Zn5Te4Se in Imm2 by r2SCAN+rVV10 -> net spin moment 0.00 μB/atom
NbPd6Tl in P4/mmm by r2SCAN -> net spin moment 0.00 μB/atom
CuAu-ordered Ga0.5Al0.5As in P-4m2 by r2SCANh -> net spin moment 0.00 μB/atom
Dy3Co2Ge4 in C2/m by r2SCAN (remark: 4f moments left out) -> net spin moment 0.00 μB/atom
Ca2AsTe in C2/m by r2SCAN -> net spin moment 0.00 μB/atom
CaGa2GeN4 in I-42m by r2SCAN -> net spin moment 0.00 μB/atom
Y4As3 in R-3m by r2SCAN+D4 -> net spin moment 0.00 μB/atom
CaV13O18 in P1 by r2SCAN+U -> net spin moment 0.00 μB/atom
La3In4Ge in I4/mcm by r2SCAN+rVV10 -> net spin moment 0.00 μB/atom
Mg2CdZnSe4 in I-42m by r2SCANh -> net spin moment 0.00 μB/atom
LaAu3Si2 in P6/mmm by r2SCAN (remark: the magnetic order is undecided) -> net spin moment 0.05 μB/atom
Li3Ag2 in P4/mmm by r2SCAN+rVV10 -> net spin moment 0.00 μB/atom
Pr3Sn5 in Cmcm by r2SCAN (remark: 4f moments left out) -> net spin moment 0.00 μB/atom
chalcopyrite AgGaS2 in I-42d by r2SCAN+rVV10 -> net spin moment 0.00 μB/atom
Sr2RhCu in P63/mmc by vdW-DF3-opt2 -> net spin moment 0.00 μB/atom
SrLaO2(O2) in Cm by r2SCAN (remark: the magnetic order is undecided) -> net spin moment 0.17 μB/atom
MgBeTe2 in I-42d by HSE06 -> net spin moment 0.00 μB/atom
Cs5Te3 in I4/m by HSEsol -> net spin moment 0.00 μB/atom
ScZrGe4 in Amm2 by r2SCAN -> net spin moment 0.00 μB/atom
PbBi2Se4 in R-3m by rev-vdW-DF2 -> net spin moment 0.00 μB/atom
CdSbS2Br in C2/m by HSE06+D3 -> net spin moment 0.00 μB/atom
Sr2BiRhO6 in C2/m by r2SCAN -> net spin moment 0.00 μB/atom
ordered Mg2.5Zn0.5N2 in Pmmn by r2SCAN+rVV10 -> net spin moment 0.00 μB/atom
Sc2Zr2O7 in C2/m by r2SCAN -> net spin moment 0.00 μB/atom
Y2CuGe4 in Amm2 by r2SCAN+rVV10 -> net spin moment 0.00 μB/atom
Sr3RhN3 in P63/m by r2SCAN (remark: the magnetic order is undecided) -> net spin moment 0.12 μB/atom
Yb2ZnSe4 in Fd-3m by r2SCAN -> net spin moment 0.00 μB/atom
PrGaTe2 in P21/m by r2SCAN+rVV10 (remark: 4f moments left out) -> net spin moment 0.00 μB/atom
RbAgHfSe3 in Cmcm by r2SCAN -> net spin moment 0.00 μB/atom
MgSiO3 post-perovskite in Cmcm by r2SCAN -> net spin moment 0.00 μB/atom
Rh4Cu in R-3m by r2SCAN -> net spin moment 0.00 μB/atom
Ba3Bi4O12 in Im-3m by r2SCAN -> net spin moment 0.00 μB/atom